DFT results

According to PBEsol, K2AlGaSe4 [I-4] has an ε<sub>s</sub> of 10.3.

According to PBEsol, Sr<sub>2</sub>Sc<sub>3</sub>InO<sub>8</sub> [Cm] has an ε<sub>s</sub> of 21.8.